Calculated properties

Compound	System	Method	Cl-Al Mayer bond order (extra bond between the reactants)	sum of Hirshfeld charges on the atoms of the first reactant [e]
the product complex of the gas-phase ligand exchange NbH2Cl3 + AlH3 → NbH3Cl2 + AlH2Cl	singlet	ωB97X-D3(BJ)	0.85	-0.07